We ran GGA-PBEsol on Cs2SrZn2S4 [C2/m, monoclinic] and found that its static permittivity is 10.0.
We ran GGA-PBEsol on Rb2CaCl2I2 [I4/mmm, tetragonal] and found that its static permittivity is 8.2.
When pyrite-type GeN2 (biaxial ε∥ = +1%, (001) plane) is calculated with r²SCAN, the static permittivity is 15.4.
When Rb2SCl6 [Fm-3m, cubic] is calculated with GGA-PBEsol, the static permittivity is 8.4.
When Cs2MgZnAg2Se4 [C222, orthorhombic] is calculated with r²SCAN, the static permittivity is 9.5.
When LiZrPdGa [F-43m, cubic] is calculated with GGA-PBEsol (remark: doubtful), the static permittivity is 27.2.
We ran r2SCAN+D3(BJ) on Al2B3N5 [I-4m2, tetragonal] (under an applied pressure of 2 GPa) and found that its static permittivity is 9.0.
We ran r2SCAN+D4 on Mg3CdS4 [P-43m] and found that its static permittivity is 6.8.
When RbK3Zn2As2H2 [Pm, monoclinic] (-3.6% [001] uniaxial strain, lateral dimensions fixed) is calculated with r²SCAN, the static permittivity is 8.8.
We ran GGA-PBEsol on YIn2AlN4 [I-4, tetragonal] and found that its static permittivity is 11.9.
We ran GGA-PBEsol on MgIn2Cl4 [C2/m, monoclinic] and found that its static permittivity is 18.6.
We ran GGA-PBEsol on CaGa2SiN4 [I-42m, tetragonal] (under an applied pressure of 3 GPa) and found that its static permittivity is 11.9.
When Na2SiSeO6 [R3, rhombohedral] (biaxially strained by +2.25% in the (11-20) plane, cell otherwise fixed) is calculated with GGA-PBEsol, the static permittivity is 8.7.
When Y2Ag2Te3Se [Cm, monoclinic] is calculated with r²SCAN (remark: doubtful), the static permittivity is 18.1.
We ran GGA-PBEsol on Cs2NaRhF6 [Fm-3m, cubic] (biaxial ε∥ = +1.5%, (001) plane) and found that its static permittivity is 7.4.
We ran GGA-PBEsol on LuAlSi2O7 [C2, monoclinic] and found that its static permittivity is 10.5.
When CuBC4N4 [P-43m, cubic] (-3% [001] uniaxial strain) is calculated with r²SCAN, the static permittivity is 3.3.
When SrV2PdS8 [P-3, trigonal] is calculated with r2SCAN+D3(BJ) (remark: doubtful), the static permittivity is 25.6.
We ran r²SCAN on AcZn2PN4 [I-42m, tetragonal] (biaxial ε∥ = +2.25%, (100) plane) and found that its static permittivity is 17.5.
When MgMoN2 [P6_3/mmc, hexagonal] is calculated with GGA-PBEsol, the static permittivity is 15.4.
We ran GGA-PBEsol on NaBiHf2O6 [R3, rhombohedral] (+2% [11-20] uniaxial strain) and found that its static permittivity is 32.6.
We ran GGA-PBEsol on Th2N2ClF [R3m, rhombohedral] and found that its static permittivity is 15.2.
When Fr2NbSeCl5 [I4mm] (-3% uniaxial strain along [001]) is calculated with GGA-PBEsol, the static permittivity is 7.3.
We ran r²SCAN on Ra2TlTaO6 [Fm-3m] and found that its static permittivity is 33.2.
When wolframite-type ScTaO4 is calculated with r2SCAN+D3(BJ), the static permittivity is 21.8.
When Zn5S2Se3 [Imm2, orthorhombic] is calculated with r²SCAN, the static permittivity is 9.1.
We ran GGA-PBEsol on Na2Ga2SeTe3 [C2, monoclinic] and found that its static permittivity is 10.6.
When RbScC2S4O2 [P-1, triclinic] is calculated with GGA-PBEsol, the static permittivity is 10.6.
We ran r2SCAN+D3(BJ) on Be4SO3 [Amm2] (-2% biaxial strain in the (001) plane) and found that its static permittivity is 8.5.
We ran r²SCAN on Rb2Li2ThO4 [C2/m, monoclinic] and found that its static permittivity is 10.7.
We ran GGA-PBEsol on Na3AuC4N4 [R3c, rhombohedral] and found that its static permittivity is 6.7.
When HfSiGe2O8 [Cmmm] is calculated with GGA-PBEsol (remark: doubtful: two programs disagree under PBEsol), the static permittivity is 36.2.